Calculated properties

When Li2Ba3Pb5 (Immm) is calculated with Meep, on r2SCAN, the ER of the wire-grid polarizer (WGP) at 365 nm is 25.3 dB and the wire-grid transmission for the passed polarisation at 365 nm is 67 %.